β-Si3N4(0001) with 6.0 OH and 6.0 NH per nm², carrying the product of O-H* + MoCl5 → O-MoCl4* + HCl, H2 adsorbed, A = 1.50 nm² per cell | r²SCAN+rVV10 (remark: the precursor's own reaction is doubtful; the slab has a lower form) | shortest distance from the molecule's H to the surface's Cl: 3.34 Å | total Bader charge of the adsorbed molecule: 0.00 e